## Mn₂FeTe₃ (space group #167)
DFT-PBEsol results
magnetic moment: 1.31 μB/atom

## TaNb₃C₂N₂ (space group #8), -2% [010] uniaxial strain
DFT (LDA) results
volume: 12.3 Å³/atom